First-principles data

strontium zincate [Cmcm, No. 63]; rev-vdW-DF2; electron effective mass 0.31 m_0
WNbSi2 [P4mm]; PBEsol (remark: without LO-TO splitting); highest optical phonon frequency at Γ 365 1/cm
Ti6Nb3NiPd2 [Cmmm], +1.12% shear strain between [100] and [001]; r2SCAN (remark: without LO-TO splitting); highest optical phonon frequency at Γ 265 1/cm
LaPtAlSi₂ [I4mm, No. 107]; PBEsol; ρ0λ within the basal plane 13.38 10⁻¹⁶ Ω m²; out-of-plane (c-axis) ρλ product 24.08 10⁻¹⁶ Ω m²; Hill-averaged Poisson ratio 0.297; polycrystalline longitudinal sound velocity 5.076 km/s; polycrystalline shear wave velocity 2.729 km/s; elastic Debye temperature θD 341.9 K
La4Pt4MgCd [C2/m]; HSE06; volume 24.0 Å^3/atom
BaCaIrAgN [Imma], -1% biaxial strain in the (001) plane; HSE06; density of states within about 0.2 eV of the Fermi energy 0.377 states/eV per atom; strain energy 2.954 meV per atom; mean in-plane stress σ∥ (positive = tensile) -2.156 GPa
diyttrium trisulfide [C2/m, No. 12], in the Sc₂S₃ lattice; HSE06; theoretical electronic band gap 1.78 eV [lab value: unstrained Y2S3 (monoclinic, P21/m): band gap 2.58 eV]
Ca₂SnPb₃Te₆ [C2, No. 5]; HSEsol (remark: doubtful: it includes the strain energy of another functional's geometry); formation energy referenced to the Immm phases of CaPb₂Te₃ and CaSn₂Te₃ 1.037 meV per atom
Li2Ta3Nb3O16 [C2]; LDA (remark: doubtful: it includes the strain energy of another functional's geometry); formation energy referenced to the C2/c phases of LiTa₃O₈ and LiNb₃O₈ -0.094 meV per atom
LiCd2GaS4 [I-42m], +3% biaxial strain in the (001) plane, other dimensions held; HSE03; theoretical electronic band gap 2.67 eV
LiSr₂CuSb₂ [P6̄m2, No. 187]; PBEsol (remark: doubtful: the gap is so narrow that the bands may be inverted); hole effective mass mh* harmonically averaged over directions 0.117 m_0
Hg₄SiGe₃ [R3m, No. 160]; r2SCAN; density ρ 8.257 g/cm^3; mean nearest-neighbour distance 2.526 angstrom; cell length a 3.892 angstrom; c lattice constant 48.21 angstrom; ⟨d⟩ from the Hg site to its 4 NNs 2.804 angstrom
Rb₂ThCl₄IBr [Cm, No. 8]; HSE06; density ρ 3.585 g/cm^3; mean nearest-neighbour distance 2.914 angstrom; cell length a 14.44 angstrom; b lattice parameter 7.583 angstrom; c lattice constant 6.406 angstrom; lattice parameter β (conventional cell) 96.92 degrees
VRhGe [F4̄3m, No. 216]; PBEsol; theoretical electronic band gap 0.33 eV
orthorhombic palladium monosilicide, biaxially strained by -2.4% in the (100) plane; LAK; theoretical electronic band gap 0.00 eV [lab value: unstrained PdSi (B31, Pnma): band gap 0 eV (a metal, no gap)]
Ba₂Ag₂S₂Se [C2/m, No. 12]; vdW-DF3-opt2; volume 27.9 Å^3/atom
MgHg4Se2Te3 [R3m]; LDA; formation energy per atom -0.28 eV atom⁻¹
CdSnSe₂ [C2/m, No. 12]; r2SCAN; volume 25.0 Å^3/atom
Au₂Br₃Cl [Pm, No. 6]; r²SCAN+D3(BJ); density of states within about 0.2 eV of the Fermi energy 0.736 states/eV per atom
RbSr₂Ca₃ [P4/mmm, No. 123]; PBEsol; formation energy per atom 0.08 eV atom⁻¹
Ga₂AlAs₃ [I4̄m2, No. 119], at a pressure of 1.5 GPa; r2SCAN; theoretical smallest valence-to-conduction band gap at the same k-point 1.502 eV
MgTiAu₂ [P6₃/mmc, No. 194]; vdW-DF (remark: doubtful: it includes the strain energy of another functional's geometry); formation energy per atom -0.33 eV atom⁻¹
InGa2Al2Sb5 [I-4m2]; LDA; volume 29.5 Å^3/atom
TaWN₂ [Pmn2₁, No. 31]; rMS-RPBEl; formation energy per atom -0.17 eV atom⁻¹
Mg₂SnGeO₆ [R3, No. 146]; r2SCAN; theoretical smallest valence-to-conduction band gap at the same k-point 4.156 eV
MgZnS2 [P-4m2]; PET-MAD-S 1.6 (machine-learned potential); volume 21.1 Å^3/atom
1T-niobium(IV) telluride, uniaxial strain ∥ [11̄00]: -0.5%; LDA; theoretical electronic band gap 0.00 eV [lab value: unstrained NbTe2 (C2/m): band gap 0 eV (a metal, no gap)]
SrCaMn4P4 [Cmmm]; LDA (remark: doubtful: it includes the strain energy of another functional's geometry); formation energy per atom -0.84 eV atom⁻¹
V3Re [Fm-3m]; r2SCAN; volume 13.4 Å^3/atom
LaPbSbO₆ [P312, No. 149]; PBEsol (remark: without LO-TO splitting); highest optical phonon frequency at Γ 635 1/cm
Au₂B [Pnnm, No. 58]; PBEsol; formation energy per atom 0.49 eV atom⁻¹
TaBiO₅ [P4/n, No. 85]; r2SCAN (remark: without LO-TO splitting); highest optical phonon frequency at Γ 797 1/cm